First-principles data

Task: estimate the DFT (r2SCAN) result for Zn on Si's site near the interface of amorphous SiO2 on amorphous InGaZnO4 (2.3 Å into the amorphous SiO2 from interface 1, at a site bonded to 4 O) (remark: one site in one model; shallow levels aren't counted; includes a wider rearrangement of the stack).
Answer: stable charge state at the a-InGaZnO4 VBM 1 e and q at E_F = E_CBM of amorphous InGaZnO4 -1 e

Task: estimate the HISS result for gallium on the hafnium site near the interface of a-HfO2 on a-InGaZnO4 (at a depth of 2.0 Å in amorphous HfO2 from interface 2, 6-fold coordinated by O) (remark: one site in one model; shallow levels aren't counted).
Answer: stable charge state at the a-InGaZnO4 VBM 1 e and q at E_F = E_CBM of amorphous InGaZnO4 -1 e

Q: What does hybrid DFT (HSE06) give for missing O atom with S added, near the boundary of amorphous Al2O3 on amorphous InGaZnO4 (within non-crystalline Al2O3, 5.1 Å from interface no. 1) (remark: one site in one model; shallow levels aren't counted; the passivant doesn't stay bonded at the defect; the defect moves or rebonds away from this site; includes a wider rearrangement of the stack; a more oxidized form may be more stable)?
A: The stable charge state at the a-InGaZnO4 VBM is 6 e.